DFT results

Al4Cr2O9 (P-3c1), at 300 K
functional: r2SCAN+U
frequency below which heat is carried in 100 nm grains (50%): 163 cm-1
frequency below which heat is carried in 100 nm grains (90%): 352 cm-1